Simulation summary

- Ta2NbRu (Fm-3m): PBEsol average DOS within approximately ±0.4 eV of the Fermi level 0.632 states/eV per atom
- V3C (Cmcm), Cr atom occupying a vanadium lattice site (Cr_V) (15-fold site), 1 out of 18: r2SCAN average DOS within approximately ±0.4 eV of the Fermi level 0.514 states/eV per atom